formula, space group, functional, volumetric mass density [g cm⁻³], energy relative to competing phases [meV per atom], cohesive energy [eV/atom], density of states at the Fermi level [per eV per atom]
Ti₂V₂AlC₃, P3m1, DFT-r2SCAN, 4.88, 4, 6.42, 0.32